Computed values

With PET-OMat-S+D3(BJ) (machine-learned potential), we obtain for In3Se2S (space group P3m1) (remark: without LO-TO splitting) a highest phonon wavenumber at q = 0 (without LO–TO splitting) of 268 cm⁻¹.
With SevenNet-l3i5 (machine-learned potential), we obtain for Ag₃SiTe₄ (space group No. 31) a formation energy of -0.12 eV per atom.
With WC, we obtain for Mg₂SnSe₄ (space group No. 121) a calculated band-gap energy of 1.54 eV.
With HISS, we obtain for C₈H₅ClN₄ (space group No. 2) a calculated minimum direct energy gap of 4.252 eV and a hole effective mass m_h* harmonically averaged over directions of 1.700 m₀.
With DD-PBE0+SOC, we obtain for C15Bi2O15W3 (space group P-1) (at 2 GPa) a calculated band-gap energy of 2.70 eV.
Calculations on TlInCl6 (space group C2) (-2.4% biaxial strain in the (001) plane) with r²SCAN+D3(BJ) yield a calculated minimum direct energy gap of 2.999 eV.
Calculations on Ba₂PdAu₃Ga₄ (space group No. 115) with HSE12s yield a volume per atom of 22.7 Å³ per atom.
With vdW-DF-cx, we obtain for MgCdSe₂ (space group No. 38) (-0.5% isotropic strain within the (100) plane) a volume per atom of 28.0 Å³ per atom.